Calculated properties

ReHfSi (P-62m) by r²SCAN → magnetic moment per atom 0.00 μB per atom
BiHoTe3 (R3m) by r2SCAN+rVV10 (remark: 4f moments left out) → magnetic moment per atom 0.00 μB per atom
ZrAgKS3 (P21/m) by r²SCAN → magnetic moment per atom 0.00 μB per atom
GaNaP (C2/m) by r²SCAN → magnetic moment per atom 0.00 μB per atom